{"formula": "Be5MgS2Te4", "sg": "No. 156", "xc": "DFT-PBEsol", "atomic volume [Å³ per atom]": 20.9}